* Ru(0001), with a quarter layer of O in hcp hollows (2×2), F atom (bonded to 3 Ru of the surface) of reacted SF4 (split into F3S (on Ru) and F (on Ru)), coverage 0.99 per nm²: r²SCAN ΔSCF on r²SCAN+rVV10 geometries (remark: not checked against measurements; other products may be lower) ΔEB(F 1s) + Φ(adsorbate-free surface), relative to the average over 4 F bonded to S in gaseous SF4 -5.70 eV, initial-state part of the F 1s shift (relative to F bonded to S in gaseous SF4, a mean over 4 such atoms, after adding the adsorbate-free surface's work function) -1.52 eV, final-state (screening) part of the F 1s shift (relative to F bonded to S in gaseous SF4, a mean over 4 such atoms, after adding the adsorbate-free surface's work function) -4.18 eV
* bare MgO(100), F atom (bonded to 5 Mg of the surface) of the adsorbed product of the step WF6 → WF5* + F*, coverage 0.71 per nm²: r²SCAN ΔSCF on r²SCAN+rVV10 geometries (remark: not checked against measurements; the product may have lower forms) EB(F 1s) − EB(F 1s, F bonded to W in WF6 gas) -3.06 eV, initial-state component of the F 1s binding energy shift with respect to F bound to W in gaseous WF6 -2.36 eV, F 1s core-level shift minus its initial-state part, relative to F bonded to W in gas-phase WF6 -0.70 eV
* clean W(110), F atom (in F3W; bonded to W, and to W of the surface; one of 2 alike) of the adsorbed product of the step WF4* → WF3* + F* (earlier: WF6 dissociates at its bond to F, then the fragment gives F to the face), coverage 0.88 × 10¹⁴ cm⁻²: r²SCAN ΔSCF on r²SCAN+rVV10 geometries (remark: not checked against measurements; the product may have lower forms) F 1s binding energy shift relative to F bonded to W in gas-phase WF6 (work function of the adsorbate-free surface added) -3.86 eV, F 1s BE shift, initial-state part (adsorbate-free surface WF added, reference: F bonded to W in gas-phase WF6) -0.93 eV, electronic relaxation part of the work-function-corrected fluorine 1s XPS shift vs. F attached to W in WF6 vapour (Φ of the adsorbate-free surface added) -2.93 eV
* m-hafnia, F-La pair (F_{i}–La_{Hf}), charge -2, atom: F with 3 Hf at 2.21 to 2.83 Å, 7 O at 2.35 to 2.72 Å and 1 La at 2.47 Å, part of the defect: r²SCAN ΔSCF (remark: such values missed their lab check, which had only other elements) F 1s BE shift referenced to the fluorine-on-oxygen defect with charge +1 -2.11 eV, initial-state component of the F 1s XPS chemical shift, referenced to fluorine substituting for oxygen in the +1 charge state -1.96 eV, core-hole screening contribution to the F 1s binding-energy shift with respect to substitutional F_O with charge +1 -0.15 eV
* amorphous SiO2 with 4.1 OH groups/nm², F atom (in a molecule with no bond to the surface; bonded to C; F-C 1.36 Å; one of 2 alike) of intact adsorbed hexafluorobutadiene, coverage 0.69 × 10¹⁴ cm⁻²: HSE06 ΔSCF on r²SCAN+rVV10 geometries (remark: not checked against measurements; one small patch, and a learned potential made the glass; the surface is metastable, as it has a lower form) F 1s CLS relative to the F atom bonded to C in gas-phase C4F6, d(F–C) 1.35 Å -0.67 eV
* ZrSiO4 (I41/amd), F on O's site next to N on O's site, charge 0, atom: F with 1 Si at 1.71 Å and 2 Zr at 2.24 to 2.59 Å, part of the defect: PBEsol ΔSCF on r²SCAN geometries (remark: such values missed their lab check, which had only other elements) F 1s BE shift referenced to the fluorine-on-oxygen defect with charge +1 -0.83 eV
* bare monoclinic ZrO2(-111), F atom (in C5HF6O2; bonded to C; one of 6 alike) of reacted hexafluoroacetylacetone (enol) (split into C5HF6O2 (on Zr) and H (on O)), coverage 0.75 per nm²: r²SCAN ΔSCF on r²SCAN+rVV10 geometries (remark: not checked against measurements; other products may be lower) core-level F 1s binding-energy shift relative to F bonded to C in gaseous Hhfac, a mean over 6 such atoms -1.22 eV, initial-state part of the F 1s shift (relative to F bonded to C in gaseous Hhfac, a mean over 6 such atoms) 0.09 eV, final-state (screening) part of the F 1s shift (relative to F bonded to C in gaseous Hhfac, a mean over 6 such atoms) -1.31 eV
* clean Rh(111), F atom (in F5W; bonded to W; F-W 1.85 Å; one of 2 alike) of the adsorbed product of the step WF6 → WF5* + F*, coverage 1.01 × 10¹⁴ cm⁻²: RPBE ΔSCF on r²SCAN+rVV10 geometries (remark: not checked against measurements; the product may have lower forms) F 1s binding energy shift relative to F bonded to W in gas-phase WF6 (work function of the adsorbate-free surface added) -3.76 eV
* clean, distorted cubic TaN(100) surface, F atom (bonded to Ta of the surface) of adsorbed atomic F, coverage 0.65 × 10¹⁴ cm⁻²: RPBE ΔSCF on r²SCAN+rVV10 geometries (remark: not checked against measurements; the thin slab distorts; the surface is metastable, as it has a lower form; the slab is probably too thin, so it may be 0.4 eV off) F 1s binding energy shift relative to F bonded to H in gas-phase HF (work function of the adsorbate-free surface added) -6.83 eV
* amorphous Al2O3 with 7.2 F atoms/nm², F atom (bonded to C; one of 2 alike) of intact adsorbed CF2, coverage 0.90 × 10¹⁴ cm⁻²: PBEsol ΔSCF on r²SCAN+rVV10 geometries (remark: not checked against measurements; one small patch, and a learned potential made the glass; the surface is metastable, as it has a lower form; at best metastable, as a reacted form is lower; less sure, as electrons probably drifted into a level that the hole pulls down) EB(F 1s) − EB(F 1s, F bonded to C in CF2 gas) 0.31 eV
* clean (0001) surface of hexagonal La2O3, F atom (bonded to C; one of 5 alike) of intact adsorbed hexafluoroacetylacetone (enol), coverage 0.83 × 10¹⁴ cm⁻²: PBEsol ΔSCF on r²SCAN+rVV10 geometries (remark: not checked against measurements; a little less sure, as it converged slowly) core-level F 1s binding-energy shift (relative to F bonded to C in gaseous Hhfac, a weighted mean over 6 such atoms) -1.82 eV
* clean amorphous InGaZnO4 surface, F atom (bonded to C; F-C 1.33 Å; one of 3 alike) of intact adsorbed hexafluoroacetylacetone (enol), coverage 0.86 × 10¹⁴ cm⁻²: HSE06 ΔSCF on r²SCAN+rVV10 geometries (remark: not checked against measurements; one small patch, and a learned potential made the glass; at best metastable, as a reacted form is lower; a bond of the surface opens) core-level F 1s binding-energy shift (relative to F bonded to C in gaseous Hhfac, F-C 1.35 Å) -0.25 eV
* bare Pd(111), F atom (bonded to 3 Pd of the surface) of reacted NF3 (split into F2N (on Pd) and F (on Pd)), coverage 0.95 per nm²: r²SCAN ΔSCF on r²SCAN+rVV10 geometries (remark: not checked against measurements; other products may be lower) F 1s binding energy shift relative to F bonded to N in gas-phase NF3 (work function of the adsorbate-free surface added) -7.51 eV, F 1s BE shift, initial-state part (adsorbate-free surface WF added, reference: F bonded to N in gas-phase NF3) -3.05 eV, electronic relaxation part of the work-function-corrected fluorine 1s XPS shift vs. F attached to N in NF3 vapour (Φ of the adsorbate-free surface added) -4.46 eV
* clean CoSi2(111) surface with Si–Co–Si trilayer termination, F atom (bonded to Mo, and to Si of the surface; one of 3 alike) of intact adsorbed MoF6, coverage 0.91 × 10¹⁴ cm⁻²: r²SCAN ΔSCF on r²SCAN+rVV10 geometries (remark: not checked against measurements; partly dissociated, with a bond stretched by over 18%; at best metastable, as a reacted form is lower) F 1s binding energy shift relative to F bonded to Mo in gas-phase MoF6 (work function of the adsorbate-free surface added) -2.16 eV, F 1s BE shift, initial-state part (adsorbate-free surface WF added, reference: F bonded to Mo in gas-phase MoF6) -0.08 eV, electronic relaxation part of the work-function-corrected fluorine 1s XPS shift vs. F attached to Mo in MoF6 vapour (Φ of the adsorbate-free surface added) -2.08 eV
* gallium(III) nitride (GaN), F-In pair (F_{i}–In_{Ga}), charge -1, atom: F with 5 Ga at 2.00 to 2.59 Å, 6 N at 2.32 to 2.46 Å and 1 In at 2.48 Å, part of the defect: r²SCAN ΔSCF (remark: such values missed their lab check, which had only other elements) F 1s BE shift referenced to the fluorine-on-nitrogen defect with charge +2 -3.46 eV, initial-state component of the F 1s XPS chemical shift, referenced to fluorine substituting for nitrogen in the +2 charge state -4.03 eV, core-hole screening contribution to the F 1s binding-energy shift with respect to substitutional F_N with charge +2 0.57 eV
* clean Pt(111), F atom (in F5W; bonded to W; F-W 1.86 Å; one of 4 alike) of the adsorbed product of the step WF6 → WF5* + F*, coverage 0.94 × 10¹⁴ cm⁻²: PBEsol ΔSCF on r²SCAN+rVV10 geometries (remark: not checked against measurements; the program warned about the relaxation's electronic state; the product may have lower forms) F 1s binding energy shift relative to F bonded to W in gas-phase WF6 (work function of the adsorbate-free surface added) -3.46 eV
* 4H-silicon carbide (P63mc, #186), Mg-F pair (Mg_{Si}–F_{C}), 4H polytype, charge -1, on the C site with 4 Si at 1.89 Å and the Si site with 4 C at 1.89 to 1.90 Å, atom: F with 1 Si at 1.64 Å and 1 Mg at 1.90 Å, part of the defect: HSE06 ΔSCF on r²SCAN geometries (remark: such values missed their lab check, which had only other elements) F 1s BE shift referenced to the fluorine-on-carbon defect with charge +1 -1.24 eV
* bare Co(0001), F atom (in F2S; bonded to S; one of 2 alike) of reacted SF4 (split into F2S (on Co) and 2 × F (on Co)), coverage 1.19 per nm²: RPBE ΔSCF on r²SCAN+rVV10 geometries (remark: not checked against measurements; other products may be lower) ΔEB(F 1s) + Φ(adsorbate-free surface), relative to the average over 4 F bonded to S in gaseous SF4 -4.55 eV
* clean Ge(100)-p(2×2) with buckled dimers, F atom (bonded to Ge of the surface; F-surface Ge 1.76 Å) of reacted SF4 (split into F2S (on Ge) and 2 × F (on Ge)), coverage 0.78 × 10¹⁴ cm⁻²: PBEsol ΔSCF on r²SCAN+rVV10 geometries (remark: not checked against measurements; other products may be lower) F 1s core-electron binding-energy shift relative to molecular SF4 in the gas phase, F bound to S, mean over 4 atoms -5.05 eV
* clean (001) face of TiSi2 in the C54 structure, F atom (bonded to C; one of 7 alike) of intact adsorbed octafluorocyclobutane, coverage 0.64 × 10¹⁴ cm⁻²: r²SCAN ΔSCF on r²SCAN+rVV10 geometries (remark: not checked against measurements; the thin slab distorts; the surface is metastable, as it has a lower form; at best metastable, as a reacted form is lower; a charge-transfer final state, so the main line may lie higher) F 1s binding energy shift relative to F bonded to C in gas-phase C4F8 (work function of the adsorbate-free surface added) -1.98 eV, electronic relaxation part of the work-function-corrected fluorine 1s XPS shift vs. F attached to C in C4F8 vapour (Φ of the adsorbate-free surface added) -2.26 eV
* clean bixbyite In2O3(111) surface, F atom (in FXe; bonded to Xe) of reacted XeF2 (split into FXe (on O) and F (on In)), coverage 0.56 × 10¹⁴ cm⁻²: PBEsol ΔSCF on r²SCAN+rVV10 geometries (remark: not checked against measurements; other products may be lower; less sure, as electrons probably drifted into a level that the hole pulls down; a charge-transfer final state, so the main line may lie higher) EB(F 1s) − EB(F 1s, F bonded to Xe in XeF2 gas) -2.64 eV
* C-type scandia, Mg-F pair (Mg_{Sc}–F_{O}), charge 0, on the Sc site with 6 O at 2.12 Å, atom: F with 3 Sc at 2.17 to 2.28 Å, 1 Mg at 2.20 Å and 5 O at 2.68 to 2.76 Å, part of the defect: r²SCAN ΔSCF (remark: such values missed their lab check, which had only other elements) F 1s BE shift referenced to the fluorine-on-oxygen defect with charge +1 -0.45 eV, initial-state component of the F 1s XPS chemical shift, referenced to fluorine substituting for oxygen in the +1 charge state -0.51 eV, core-hole screening contribution to the F 1s binding-energy shift with respect to substitutional F_O with charge +1 0.06 eV
* bare Cu2O (111) substrate, F atom (bonded to Cu of the surface; one of 2 alike) of reacted NF3 (split into NO (with O from the slab, with no bond to the surface) and 3 × F (on Cu)), coverage 0.81 × 10¹⁴ cm⁻²: r²SCAN ΔSCF on r²SCAN+rVV10 geometries (remark: not checked against measurements; another termination may be more stable; the surface is metastable, as it has a lower form; includes a rearrangement of the slab; other products may be lower; less sure, as electrons probably drifted into a level that the hole pulls down) EB(F 1s) − EB(F 1s, F bonded to N in NF3 gas) -6.98 eV, F 1s core-level shift minus its initial-state part, relative to F bonded to N in gas-phase NF3 -3.20 eV
* bare TiN (100) substrate, F atom (bonded to Ti of the surface) of reacted hexafluorobutadiene (split into C4F5 (on Ti) and F (on Ti)), coverage 0.86 × 10¹⁴ cm⁻²: PBEsol ΔSCF on r²SCAN+rVV10 geometries (remark: not checked against measurements; other products may be lower) ΔEB(F 1s) + Φ(adsorbate-free surface), relative to gaseous C4F6 F bonded to C at 1.35 Å -6.92 eV
* p(2×2) asymmetric-dimer phase of clean Si0.5Ge0.5(100), F atom (bonded to Ge of the surface) of reacted NF3 (split into FN (on Ge and Si), F (on Si) and F (on Ge)), coverage 0.82 × 10¹⁴ cm⁻²: PBEsol ΔSCF on r²SCAN+rVV10 geometries (remark: not checked against measurements; one random arrangement of the alloy; other products may be lower) EB(F 1s) − EB(F 1s, F bonded to N in NF3 gas) -5.62 eV
* bare anatase TiO2(101), F atom (bonded to C; one of 2 alike) of intact adsorbed CHF3, coverage 0.86 per nm²: PBEsol ΔSCF on r²SCAN+rVV10 geometries (remark: not checked against measurements) EB(F 1s) − EB(F 1s, F bonded to C in CHF3 gas) -0.92 eV
* α-quartz germania (P3121, #152), vacancy-F pair (V_{Ge}–F_{O}), charge -3, atom: F with 1 Ge at 1.72 Å, part of the defect: PBEsol ΔSCF on r²SCAN geometries (remark: such values missed their lab check, which had only other elements; an unsure alignment) F 1s BE shift referenced to the fluorine-on-oxygen defect with charge +1 -3.78 eV
* Ir(111), with a quarter layer of O in fcc hollows (2×2), F atom (bonded to C; one of 6 alike) of intact adsorbed hexafluoroacetylacetone (enol), coverage 0.98 per nm²: RPBE ΔSCF on r²SCAN+rVV10 geometries (remark: not checked against measurements; a bond of the surface opens) core-level F 1s binding-energy shift (relative to F bonded to C in gaseous Hhfac, a mean over 6 such atoms, after adding the adsorbate-free surface's work function) -2.01 eV
* clean Mo(110), F atom (bonded to C, and to Mo of the surface; one of 2 alike) of intact adsorbed CF3, coverage 0.89 × 10¹⁴ cm⁻²: PBEsol ΔSCF on r²SCAN+rVV10 geometries (remark: not checked against measurements) F 1s binding energy shift relative to F bonded to H in gas-phase HF (work function of the adsorbate-free surface added) -3.23 eV
* bare Cu(111), F atom (bonded to Ga, and to Cu of the surface; one of 2 alike) of intact adsorbed GaF3, coverage 1.14 per nm²: RPBE ΔSCF on r²SCAN+rVV10 geometries (remark: not checked against measurements) F 1s binding energy shift relative to F bonded to Ga in gas-phase GaF3 (work function of the adsorbate-free surface added) -4.76 eV
* bare β-Si3N4 (0001) surface, F atom (in C2F3; bonded to C; F-C 1.31 Å) of reacted hexafluorobutadiene (split into C2F3 (on N and Si), C2F2 (on N and Si) and F (on Si)), coverage 0.67 × 10¹⁴ cm⁻²: PBEsol ΔSCF on r²SCAN+rVV10 geometries (remark: not checked against measurements; the surface is metastable, as it has a lower form; other products may be lower; less sure, as electrons probably drifted into a level that the hole pulls down) F 1s CLS relative to the F atom bonded to C in gas-phase C4F6, d(F–C) 1.35 Å -0.13 eV
* β-gallium(III) oxide, Li-F pair (Li_{Ga}–F_{O}), charge -1, on the O site with 3 Ga at 1.84 to 1.94 Å and the Ga site with 4 O at 1.84 to 1.87 Å, atom: F with 1 Li at 1.98 Å, 2 Ga at 2.01 Å and 1 O at 2.56 Å, part of the defect: HSE06 ΔSCF on r²SCAN geometries (remark: such values missed their lab check, which had only other elements) F 1s BE shift referenced to the fluorine-on-oxygen defect with charge +1 -1.42 eV